{"formula": "β-phase Si3N4 (0001) surface with areal densities of 6.0 NH2/nm² and 6.0 NH/nm²", "case": "cell's unreacted N-H bonds (22, held in place) around the step N-H* + SiMe2(NMe2)2 → N-SiMe(NMe2)2* + CH4, 1.5 nm² surface cell", "xc": "PBEsol Born charges", "remark": "not checked against measurements; rough, from few k-points", "combined infrared band strength of their stretches prior to the step, for polarisation normal to the surface [km/mol]": 230}